ordered Sr$_{0.25}$Ca$_{0.75}$Te in Cmmm, orthorhombic, $\mathrm{F_{Te}}$ defect, 4h position, fractional coordinates 0.26, 0, 0.5 | HSE | trap level E$_t$ − E$_v$ (+/0) 2.27 eV | trap depth E$_c$ − E$_t$ (+/0) 0.04 eV
CdCl2-type NiI$_2$(10$\bar{1}$10) surface, outermost layer I, subsurface Ni | r2SCAN+U+rVV10 | calculated E$_g$(surface) 1.44 eV
Tm$_3$B$_5$O$_{12}$ in Pmna, orthorhombic, $\mathrm{V_{B}}$ defect, most favourable growth environment for this defect, position 8i, (x, y, z) = (0.2, 0.47, 0.15) | r2SCAN with HSE06 band edges | energy of defect formation with the Fermi level at the gap centre 0.70 eV
InBr$_3$ in R$\bar{3}$, rhombohedral, $\mathrm{Li_{i}}$ defect, growth conditions giving the lowest defect formation energy | r2SCAN+rVV10 with HSE06 band edges (remark: further charges may be stable) | energy of defect formation with the Fermi level at the gap centre -0.60 eV
Mo$_3$Y$_2$O$_{12}$(0 0 1) surface in Pba2, orthorhombic, outermost layer O, subsurface Mo and 2 O, from the bulk band edges | r²SCAN | electron affinity (EA) 5.1 eV
Ho$_2$Si$_4$CN$_6$ in P2$_1$/c, monoclinic, $\mathrm{V_{Si}}$ defect, Wyckoff position 4e at (0.18, 0.23, 0.66) | r2SCAN with HSE06 band edges (remark: further charges may be stable) | no-phonon line energy for electron trapping by the defect in charge state -2 2.35 eV | reorganization energy for electron capture by the q = -2 defect 0.77 eV | mean phonon energy of the q → q − 1 electron-capture transition with q = -2 59 meV | Huang–Rhys factor (lower bound) for electron capture in the -2 charge state 13.0 | classical nonradiative multiphonon (NMP) barrier for electron capture in charge state -2 0.82 eV | PL band maximum ħω_max for radiative capture of a CBM electron in charge state -2 1.59 eV
bixbyite In$_2$O$_3$ in Ia$\bar{3}$, cubic, $\mathrm{Fe_{In}}$ defect, site 8a: 0 0 0 | HSE (remark: further charges may be stable) | emission FWHM at 300 K for electron capture in charge state +1 0.66 eV
4H-SiC, $\mathrm{O_{C}}$-$\mathrm{F_{i}}$ complex | HSE (remark: at or just beyond a band edge in HSE06) | trap level E$_t$ − E$_v$ (0/-) 3.14 eV | trap depth E$_c$ − E$_t$ (0/-) 0.00 eV
LiZnBr3 in P21/m | r2SCAN+rVV10 | exfoliation energy (E$_{exf}$) 14.0 meV/Å^2 | E$_{exfol}$/atom 40 meV/atom | exfoliation energy for a more favorable stacking order 17.3 meV/Å^2 | monolayer ionization energy 7.28 eV
ordered RuSe$_{0.5}$S$_{1.5}$(0 1 0) surface in P2$_1$, monoclinic, outermost layer SeS, subsurface 2 Ru, from the bulk band edges | r²SCAN | E$_{vac}$ − E$_{VBM}$ 5.3 eV
ZnTe in P63mc, F on Te's site, site 2b at 1/3 2/3 0.84, in the growth that favours it most | r2SCAN+rVV10 with HSE06 band edges | ΔE$_f$(q = +1) with the Fermi energy at the VBM 0.80 eV | ΔE$_f$(q = -1) with the Fermi energy at the VBM 3.23 eV
TlMo6O17 in P-3m1, (10-11) surface, ending in O over O (out of 4 O), O, Mo, 3 O (out of 4 O), Mo, 2 O and Mo | r²SCAN | work function Φ 6.5 eV
Ba4PtTi2O10 in Cmce, K on Ba's site, site 8f at 0 0.23 0.1 | r2SCAN with HSE06 band edges (remark: further charges may be stable) | trap level E$_t$ − E$_v$ (0/-) 0.76 eV | trap depth E$_c$ − E$_t$ (0/-) 2.95 eV
diamond-cubic Ge in Fd$\bar{3}$m, cubic, $\mathrm{As_{Ge}}$-$\mathrm{Bi_{Ge}}$ complex | r²SCAN | lowest calculated energy vs. the NN pair (charge +2, separation 4.01 Å) -0.10 eV | lowest calculated energy vs. the NN pair (charge +2, separation 4.71 Å) -0.12 eV | lowest calculated energy vs. the NN pair (charge +2, separation 5.68 Å) -0.16 eV
defect chalcopyrite CdAl2Te4 in I-4, F on Te's site, in the growth that favours it most | r2SCAN+rVV10 with HSE06 band edges | ΔE$_f$(q = +1) with the Fermi energy at the VBM 0.66 eV | ΔE$_f$(q = 0) with the Fermi energy at the VBM 2.41 eV | ΔE$_f$(q = -1) with the Fermi energy at the VBM 3.53 eV
α-quartz GeO2 in P3121, Hf on Ge's site next to P on Ge's site | HSE (remark: the host may rearrange around Hf_Ge–P_Ge(-1)) | metastable trap level E$_t$ − E$_v$ (0/-) 4.76 eV | metastable trap depth E$_c$ − E$_t$ (0/-) 0.71 eV